Simulation summary

Task: estimate the PBEsol result for GaAlPSb in #156.
Answer: heat of formation -0.17 eV atom⁻¹